Calculated properties

When gallium(II) sulfide (GaS) (P-6m2) is calculated with HSE06@PBE, the theoretical minimum direct energy gap is 2.503 eV. When GaS (phase not stated) is measured, the smallest direct gap is 3.05 eV (single crystal, 77 K).